Simulation summary

## K2AsF5 [I4mm]
HSE06 hybrid DFT results
lowest optical phonon at the zone centre (negative if imaginary): 44.38 cm⁻¹

## tetragonal BaAuIn2Si [I4mm]
PET-OMat-S (machine-learned potential) results
lowest optical phonon at the zone centre (negative if imaginary): 62.22 cm⁻¹

## tetragonal PdCuSi2 [P4/mmm]
DFT (PBEsol) results
lowest optical phonon at the zone centre (negative if imaginary): -38.96 cm⁻¹

## CaMg2H6 [P4/mmm], on the lattice of SrMg2H6
PBE0 results
lowest optical phonon at the zone centre (negative if imaginary): 121.4 cm⁻¹

## orthorhombic Mg3CdO4 [Cmmm]
SevenNet-0 (machine-learned potential) results
lowest optical phonon at the zone centre (negative if imaginary): 137.6 cm⁻¹

## ReAlSi [P4/nmm]
DFT (PBEsol) results
lowest optical phonon at the zone centre (negative if imaginary): 138.7 cm⁻¹
mean lattice thermal conductivity at 300 K: 21.05 W/(m K)
lattice thermal conductivity across the c axis at 300 K: 23.64 W/(m K)
lattice thermal conductivity along the c axis at 300 K: 15.86 W/(m K)
mean lattice thermal conductivity at 300 K with a single isotope of each element: 21.28 W/(m K)

## tetragonal AgRb2VO4 [I-42m], at 2.5 GPa
r2SCAN meta-GGA results
lowest optical phonon at the zone centre (negative if imaginary): -93.29 cm⁻¹
mean electronic relative permittivity: 3.209
long-wavelength refractive index (mean over directions): 1.792
birefringence (extraordinary less ordinary index): 0.150

## trigonal GeHgS2 [P-3m1]
DFT (PBEsol) results
lowest optical phonon at the zone centre (negative if imaginary): 12.83 cm⁻¹